With r2SCAN+rVV10 on rescaled rev-vdW-DF2 geometries, we obtain for Si at a subsurface interstitial site of Al-terminated Al3Ti(110) (Si in its lowest-energy position at depths up to 2.15 Å, 1.4 atoms nm⁻²) (remark: the same calculation in rev-vdW-DF2 missed its lab check on pure metals; metastable, as a structure with a displaced host atom lies over 1 eV lower; reference state: metastable, as a structure with a displaced host atom lies lower) an energy referenced to silicon adsorbed on the surface of 1.48 eV.